Calculated properties

Within r²SCAN, C-for-Si substitution at the (101) twin interface in MnP-type NiSi (most favorable segregation site, 1 solute per 1.01 nm²) is found to have a distance between the carbon solute and its closest nickel neighbor of 1.99 angstrom, a distance between the carbon solute and its closest silicon neighbor of 2.02 angstrom, a Bader partial charge of the C impurity atom of -1.52 e and a Voronoi volume of the C solute of 9.0 Å³.